Calculated properties

At the r2SCAN+rVV10 level, TaC2O6 (space group P1, triclinic) shows a volume of 14 Å³/atom.
According to r2SCAN+D4, Cu2WS7 (space group P21, monoclinic) has a volume of 23 Å³/atom.
At the PBEsol level, MoFeSi (space group Pnma) shows a volume of 12 Å³/atom.
At the r2SCAN level, LiMn2Hg (space group Fm-3m, cubic) shows a volume of 17 Å³/atom.
At the r2SCAN level, Hf6Zr2C (space group I4/mmm, tetragonal) shows a volume of 21 Å³/atom.
At the r2SCAN+rVV10 level, NbTeF2 (space group C2/m, monoclinic) shows a volume of 18 Å³/atom.
At the r2SCAN+rVV10 level, Pb5O4 (space group Pbcm, orthorhombic) shows a volume of 21 Å³/atom.
At the r2SCAN level, Sr3Y2Fe2Nb2As2N6S (space group I4/mmm, tetragonal) shows a volume of 17 Å³/atom.